Calculated properties

[rev-vdW-DF2] monoclinic AlBNP (C2/m): harmonic mean of the directional hole effective masses = 0.703 m0, Hill shear modulus = 56.48 GPa, E_VRH = 145.9 GPa, ν_VRH = 0.292
[TM] NbSeSH (R3m), -1.5% uniaxial strain along [11-20]: harmonic mean of the directional hole effective masses = 0.753 m0
[HLE16] BeSe (P63/mmc), at 6 GPa: harmonic mean of the directional hole effective masses = 0.420 m0
[PBEsol] monoclinic Ba2PbO2S2 (P2_1/m) (remark: doubtful): harmonic mean of the directional hole effective masses = 1.151 m0
[PBEsol+U] tetragonal BaZrSn2O6 (P4mm) (remark: doubtful): harmonic mean of the directional hole effective masses = 1.786 m0
[r2SCAN] tetragonal BaAl2HfO6 (P4/mmm): harmonic mean of the directional hole effective masses = 2.015 m0
[r2SCAN] monoclinic SrYLuF8 (C2/m) (remark: doubtful): harmonic mean of the directional hole effective masses = 7.079 m0
[TPSS] rhombohedral Ga3Al2P4As (R3m), +0.5% biaxial strain in the (0001) plane: harmonic mean of the directional hole effective masses = 0.242 m0, elastic strain energy = 0.512 meV atom⁻¹, mean in-plane stress σ∥ (positive = tensile) = 0.897 GPa